We ran ωB97M-V//r2SCAN+rVV10 on the reaction Sn* + 4 CH3COOH(g) → Sn vacancy holding 4 H + Sn(CH3COO)4(g) at a top Sn atom (originally bonded to 5 O) on bare rutile-phase SnO$_2$(110) slab (simulation cell with a 1.29 nm² cross-section parallel to the surface) (remark: r2SCAN+rVV10 missed its lab check on which materials etch; sensitive to the slab's thickness) and found that its ΔE$_{rxn}$ per atom removed (overall reaction) is -2.13 eV. We ran CCSD(T)//ωB97X-D3(BJ) on O⁺ fragment ion production via e⁻ + MnO(OH) → Mn(OH) + O⁺ + 2e⁻ in the gas phase (remark: not checked against measurements) and found that its thermodynamic threshold energy at 0 K is 17.59 eV. When tetragonal (P42/nmc) ZrO2 with Sn on 3.12% of the cation sites and uncompensated vacancies on 3.12% of the O sites (stress-free, one quasi-random Zr31SnO62 cell) is calculated with r2SCAN+rVV10 (remark: this method missed its lab check), the relative energy with respect to the ferroelectric Pca2_1 phase is 3.0 meV per formula unit. When an ordered alloy with aluminum at a site fraction x = 1/8 on the gallium sublattice of GaN (gallium(III) nitride) (P6$_3$mc, #186) (B4 parent lattice, cell formula Ga$_7$AlN$_8$, cell symmetry P3m1, total charge 0, shear plane (10$\bar{1}$0), shear direction [$\bar{1}$2$\bar{1}$0], all other stresses zero) is calculated with RPBE (remark: not checked against measurements; earlier instabilities weren't tested), the theoretical shear strength at the first true-stress peak is 18.7 GPa, the engineering shear strain γ$_m$ corresponding to the stress maximum is 28 % and the solute-induced relative change in the ideal shear strength (ISS) of the host is 0.8 %. We ran scalar-relativistic r2SCAN on the silver–iodine neutral-atom pair in isolation (spin treatment: unrestricted, state: lowest found) and found that its total spin squared ⟨S²⟩ at an interatomic distance of 1.4 Å is 0.00, its total spin squared ⟨S²⟩ at an interatomic distance of 1.5 Å is 0.00, its total spin squared ⟨S²⟩ at an interatomic distance of 1.6 Å is 0.00, its total spin squared ⟨S²⟩ at an interatomic distance of 1.8 Å is 0.00, its total spin squared ⟨S²⟩ at an interatomic distance of 2 Å is 0.00 and its total spin squared ⟨S²⟩ at an interatomic distance of 2.2 Å is 0.00. We ran r2SCAN ΔSCF on r2SCAN+rVV10 geometries on a surface In atom (bonded to 4 O, and to O of the adsorbate; 1.4 Å below the adsorbate-free surface's top heavy atom) beside reacted CO2 (turned into CHO3 (with OH from the slab, on In and Zn)) on amorphous InGaZnO$_4$ with a surface OH density of 6.9 nm⁻² (surface coverage 0.86 nm⁻²) (remark: its lab check passed, but had no case like this; one small patch, and a learned potential made the glass; the surface is metastable, as it has a lower form; its calibration, in a metal, may not carry over; other products may be lower) and found that its BE(In 3d5/2) relative to E$_{vac}$ of the surface prior to adsorption (single-line experimental calibration) is 449.82 eV. When Ruddlesden-Popper Ca2ZrO4 ((001) film at +2% biaxial strain, space group Pbca) is calculated with DFT (PBEsol) (remark: not checked against measurements), the strain energy relative to the unstrained cell is 63.5 meV per formula unit and the mean biaxial stress (negative if compressive) is 4.4 GPa. When the gas-phase dissociative ionization e⁻ + ZnMe(SH) → ZnMe⁺ + SH + 2 e⁻ is calculated with CCSD(T)//ωB97X-D3(BJ) (remark: not checked against measurements), the thermodynamic threshold energy at 0 K is 11.01 eV. We ran r2SCAN on r2SCAN+rVV10 geometries on an N atom (in C12H31MoN4; bonded to C and Mo; accepting an H bond from O; one of 2 alike) of reacted Mo(NtBu)2(NMe2)2 (turned into C12H31MoN4 (with H from the slab, on O)) on amorphous SiO$_2$ with a surface OH density of 4.1 nm⁻² (surface coverage 0.34 nm⁻²) (remark: one small patch, and a learned potential made the glass; the surface is metastable, as it has a lower form; other products may be lower) and found that its Bader charge on N in the ground state is -1.16 e, its final-state Bader charge of N, including the core-hole charge is -1.10 e, its Bader electrons gained by the adsorbate upon core-hole creation (overestimates the charge transfer) is 0.13 and its spread of the N 1s initial-state shifts across like atoms (highest minus lowest) is 0.18 eV. When gaseous SiHCl (name: chlorosilylene) is calculated with binary-encounter-Bethe (BEB) theory on Hartree-Fock orbitals with an ωB97M-V threshold (remark: not checked against measurements), the electron-impact total ionization cross section (TICS) at 10 eV is 0.123 Å², the electron-impact total ionization cross section (TICS) at 12 eV is 0.582 Å², the electron-impact total ionization cross section (TICS) at 15 eV is 1.57 Å², the electron-impact total ionization cross section (TICS) at 20 eV is 3.40 Å², the electron-impact total ionization cross section (TICS) at 30 eV is 5.65 Å² and the electron-impact total ionization cross section (TICS) at 50 eV is 7.10 Å². We ran ωB97X-D3(BJ) on the gas-phase reaction of Ni(PF$_3$)$_3$ with H$_2$O giving the oxidative-addition product NiH(OH)(PF$_3$)$_3$ (remark: a species has a lower, rearranged form) and found that its separation in the product of the oxygen and hydrogen atoms whose bond was cleaved is 3.33 Å, its O–H Mayer bond order in the product (broken bond) is 0.05, its length of the new nickel–oxygen bond in the reaction product is 1.89 Å, its MBO of the newly formed Ni–O bond in the product is 0.75, its length of the new nickel–hydrogen bond in the reaction product is 1.45 Å and its MBO of the newly formed Ni–H bond in the product is 0.77. We ran r2SCAN-D4//ωB97X-D3(BJ) on the gas-phase dissociation Ru(EtCp)Et(CO)2 → RuEt(CO)2 + EtCp (remark: not checked against measurements) and found that its BDE(0 K) is 3.59 eV. When an O$_{\mathrm{Se}}$ center in 2H-tungsten diselenide (2H stacking, cell parameters taken from experiment, defect charge 0) is calculated with DFT (r2SCAN) (remark: such values missed their lab check, which had only other elements), the mean initial-state W 4f binding energy shift of 3 atoms at 2.1 Å from the defect centre, relative to the pristine crystal is 0.29 eV, the initial-state shift in Se 3d core-electron binding energy (ΔCEBE) from its perfect-crystal value, for a single atom 2.8 Å from the defect center is 0.00 eV, the mean initial-state Se 3d binding energy shift of 6 atoms at 3.3 Å from the defect centre, relative to the pristine crystal is -0.03 eV, the mean initial-state W 4f binding energy shift of 3 atoms at 3.9 Å from the defect centre, relative to the pristine crystal is 0.02 eV and the mean initial-state Se 3d binding energy shift of 5 atoms at 4.2 Å from the defect centre, relative to the pristine crystal is 0.05 eV. We ran DFT (r2SCAN) on the P$_{\mathrm{Si}}$–N$_{\mathrm{i}}$ complex in 4H-silicon carbide (P6$_3$mc, #186) (4H host, defect of charge 0 at the Si site having 4 C atoms between 1.89 and 1.90 Å away) and found that its average net Bader charge of 2 silicon atoms at a distance of 3.2 Å from the defect centre is 2.77 e, its average net Bader charge of 2 carbon atoms at a distance of 3.2 Å from the defect centre is -2.71 e, its Bader charge on a single Si atom at 3.5 Å from the defect centre is 2.74 e, its Bader charge on a single Si atom at 3.6 Å from the defect centre is 2.73 e and its average net Bader charge of 2 carbon atoms at a distance of 4.5 Å from the defect centre is -2.76 e. We ran r2SCAN+rVV10 on a Ti$_{\mathrm{i}}$ center in As$_2$Se$_3$ (arsenic selenide) (C2/m, #12) (remark: the guest may have taken a host atom's site; this charge state isn't settled) and found that its QTAIM charge of the Ti atom with the defect in the +4 charge state is 1.73 e, its QTAIM charge of the Ti atom with the defect in the +3 charge state is 1.63 e and its QTAIM charge of the Ti atom with the defect in the +2 charge state is 1.62 e. We ran DFT-LDA on HfO$_2$ with the monoclinic P21/c structure and dual cation substitution by Y (6.25%) and Ta (6.25%) (Hf$_{28}$Y$_2$Ta$_2$O$_{64}$ SQS supercell, one configuration, matched to the polar phase's (001) plane at -2% biaxial strain, own lowest-energy orientation) (remark: not checked against measurements) and found that its shortest lattice parameter of the pseudocubic cell is 4.889 Å, its intermediate edge length of the pseudocubic cell is 5.085 Å and its long-axis lattice parameter of the pseudocubic cell is 5.302 Å.